With BEEF-vdW on rescaled rev-vdW-DF2 geometries, we obtain for substitutional Ru at a top-layer Sc site of the Sc-terminated ScSi(010) surface (axes c < a < b) (remark: the same calculation in rev-vdW-DF2 missed its lab check on pure metals; reference state: run without spin, though it may be magnetic) a segregation energy (from the like site 4.8 Å deep, negative if this site is favored) of -0.39 eV.
Calculations on nitrogen on an antimony site at a coherent twin boundary (CTB) on (111) in GaSb (space group #216) (rotational twin, charge state 0) with HSE06 on r²SCAN geometries (remark: not checked against measurements) yield a segregation energy (on the site nearest the fault plane, negative if bound) of 0.007 eV and a segregation energy (on the lowest site near the fault, negative if bound) of -0.002 eV.
Calculations on Li substituting for Ru at the unstable stacking fault for 1/3[1-100] slip on (0001) in Ru (space group #194) with PBEsol on r²SCAN geometries (remark: not checked against measurements; the reference site may not be converged) yield a segregation energy (on the site nearest the fault plane, negative if bound) of -0.573 eV.
With DFT (r2SCAN), we obtain for Al on Re's site at the I2 stacking fault on (0001) in Re (space group P63/mmc) (remark: not checked against measurements; the reference site may not be converged) a segregation energy (on the site nearest the fault plane, negative if bound) of 0.052 eV and a segregation energy (on the lowest site near the fault, negative if bound) of -0.061 eV.
With HSE06 on r²SCAN geometries, we obtain for S_N at the (111) intrinsic stacking fault in BN (space group #216) (q = +1) (remark: not checked against measurements) a segregation energy (on the site nearest the fault plane, negative if bound, from the side of the polar fault on which the guest's energy is lower) of -0.082 eV and a segregation energy (on the lowest site near the fault, negative if bound, from the side of the polar fault on which the guest's energy is lower) of -0.115 eV.
Calculations on Al in place of one Rh atom 2.3 Å below the Al/Rh-terminated RhAl(110) surface with BEEF-vdW on rescaled rev-vdW-DF2 geometries (remark: the same calculation in rev-vdW-DF2 missed its lab check on pure metals; reference state: run without spin, though it may be magnetic) yield a segregation energy (from the like site 4.3 Å deep, negative if this site is favored) of -0.70 eV.
With HSE06 on r²SCAN geometries, we obtain for arsenic on a carbon site at a coherent twin boundary (CTB) on (111) in C (space group #227) (q = +1) (remark: not checked against measurements) a segregation energy (on the site nearest the fault plane, negative if bound) of -0.271 eV.
Calculations on Be substituting for Hf at the I2 intrinsic stacking fault on (0001) in Hf (space group #194) with DFT (r2SCAN) (remark: not checked against measurements) yield a segregation energy (on the site nearest the fault plane, negative if bound) of -0.105 eV and a segregation energy (on the lowest site near the fault, negative if bound) of -0.147 eV.